Calculated properties

Crystal  Symmetry  Case  Method  Mean distance to the nearest neighbour [Å]  Distance between the film's outermost nuclei [Å]  Shortest distance between two atoms [Å]
CaNPZr(11-20) surface  R3m, #160  5.3 Å thick  DFT (PBE)  2.267  5.007  2.061